Simulation summary

Compound  Symmetry  System  Method  Remark  Result
H adatom on fcc Cu(110), one per surface cell  -  108 Å² surface cell  LAK + Boltzmann transport  the same calculation in r2SCAN missed its lab check  drift-momentum loss fraction 1 − p on electron scattering (specular = 0) 0.248; Δρ·d per surface, thick-film limit, averaged over current directions 3.26 μΩ cm nm; surface-scattering contribution to the resistivity–thickness product per surface, thick-film limit, current along [1-10] 2.76 μΩ cm nm; surface-scattering contribution to the resistivity–thickness product per surface, thick-film limit, current along [001] 3.78 μΩ cm nm; diffuse surface scattering cross section per defect 14.9 Å²; increase in ρt over the clean surface, normalized to 1 defect per nm² 1.97 μΩ cm nm
methylated a-SiO2 (SiOCH model) with 2.8 Si-CH3 and 1.4 OH per nm²  -  butanethiol adsorbed, 1.45 nm² cell, gas at 10 Pa  transition-state theory on r2SCAN+rVV10  not checked against measurements; one patch of a glass that a learned potential made; the slab may have a lower form  log10 of the equilibrium fractional coverage by the intact molecule at 250 °C, ignoring reactions -6.4
[Zn(C3H2O4)(H2O)4](aq)  -  octahedral, singlet, ligand bound by 2 carboxyl O; ligand, in any protonation state: malonate  ωB97M-V/SMD//B3LYP-D4 with no outer waters  -  Zn–ligand Wiberg bond order (carboxyl O donor) 0.14; minimum Zn–water Wiberg bond order 0.09; max. WBI(Zn–OH2) 0.10
reaction between HCl and Y(OH)2(OYF(OH)(H2O))(H2O) in water yielding YFCl(OH)(H2O) and Y(OH)3(H2O)  -  undissociated molecules at 1 mol/L in pure water, no explicit solvent  LC-ωPBE-D3(BJ)/SMD//B3LYP-D4  checked against only a few measurements  ΔG of reaction (25 °C) -32.4 kJ mol⁻¹
the second transition state in the aqueous cleavage of the Si-O bond of Si(OH)3-OSi(OH)3 (a cluster model of SiO2) by water (helped by H3PO4)  -  3 further explicit waters, etchant at 1 mol/L, associative path; at this point: H transfer  B3LYP-D4/C-PCM  -  Si–O(leaving group) distance 1.856 Å; imaginary frequency magnitude 458 cm-1
WSi2  I4/mmm  freestanding [110]-oriented nanowire, 1.26 nm in diameter,, 42 atoms per repeat, as W14Si28  PBEsol on rescaled r2SCAN geometries  not checked against measurements  per-atom excess energy E_exc vs. bulk (0 K) 0.728 eV/atom; (E − E_bulk)/A at 0 K (A the nominal surface area) 2.74 J/m^2
pair of neutral V and W atoms in vacuum  -  lowest electronic state found, relative to the separate atoms  scalar-relativistic MP2  not checked against measurements; lacks spin-orbit coupling, which matters here; less sure, as one determinant describes the pair poorly; far from CCSD(T), as second order isn't enough  E_int at R = 1.8 Å -8.282 eV
Ir  Fm-3m  point defect F_{i}, under 1 bar of F2, if no compound forms  DFT (r2SCAN)  not checked against measurements  log10 of the fluorine solubility (atoms per host atom) at 100 °C -59.8; log10 of the fluorine solubility (atoms per host atom) at 400 °C -35.1; log10 of the fluorine solubility (atoms per host atom) at 800 °C -23.6
CuAl2  I4/mcm  (112) surface, outer planes as cut: Al2Cu2/Al/Al/Al2Cu2 at depths of 0.0/0.7/1.4/2.1 Å, axes: 6.0 × 6.0 × 4.9 Å  rev-vdW-DF2  not checked against measurements  surface energy per unit area (at mid-range chemical potentials) 1.56 J/m^2; surface energy per unit area (Al-poor limit) 1.55 J/m^2; surface energy per unit area (Al-rich limit) 1.57 J/m^2
P42/nmc tetragonal ZrO2 containing 3.12% germanium and 3.12% titanium on the metal sites  -  stress-free, one quasi-random Zr30GeTiO64 cell  DFT (PBEsol)  the same calculation in r2SCAN+rVV10 missed its lab check; the cell is held, and may deform if free  one third of the trace of the static dielectric tensor at fixed strain 48.2; smallest principal static relative permittivity, strain-clamped 20.7; intermediate principal low-frequency dielectric constant at constant strain, ionic plus electronic 60.5; largest principal static ε_r at constant strain 63.6
lanthanum replacing hafnium paired with a vacancy of oxygen at the 180-degree domain wall on (100) in polar orthorhombic (Pca21) HfO2  -  with the tetragonal pattern kept and the polar layers in register, charge +1, defect at (0, 0, 0) and (0.25, -0.25, -0.25) of the non-polar parent's cell, 3-fold O site, one defect per 51 Å² of wall, wall moving with oxygen staying in its cation tetrahedron  LDA on r2SCAN+rVV10 geometries  not checked against measurements; the wall slides freely from some places; the fixed cell favours places midway through a step; depends on the cell's width; uncorrected for its images' field, which can attract the wall  overall activation energy for the domain wall to cross the defect, easier direction 0.539 eV; overall DW propagation barrier across the defect site (harder direction) 1.404 eV
gas-phase reaction Si(OMe)3(OPh) → Si(OMe)3 + OPh  -  -  a collision-limit estimate on ωB97M(2)//PBE0-D3(BJ)  not checked against measurements  common logarithm of an upper bound on the high-pressure-limit rate constant in s⁻¹ at 200 °C -29.9; common logarithm of an upper bound on the high-pressure-limit rate constant in s⁻¹ at 300 °C -21.2; common logarithm of an upper bound on the high-pressure-limit rate constant in s⁻¹ at 400 °C -15.1